Computed values

* orthorhombic MgTiSb2O8 (Immm): r²SCAN shear modulus 106 GPa, Young's modulus 269 GPa
* tetragonal Th2Ta2ON4S2 (I4/mmm): HSE06 theoretical band gap 1.6 eV
* ScHf2N3 (P-3m1), (10-12) surface: r²SCAN surface energy 1.6 J/m2
* cubic Ti3Pd2InO (Fd-3m), start: r²SCAN: G₀W₀@r²SCAN lifetime of electrons at 2 eV by G0W0 2.6 fs, inelastic mean free path of electrons at 2 eV by G0W0 0.3 nm, lifetime of holes at 2 eV by G0W0 4.3 fs, inelastic mean free path of holes at 2 eV by G0W0 0.9 nm, inelastic mean free path of electrons at 5 eV by G0W0 0.3 nm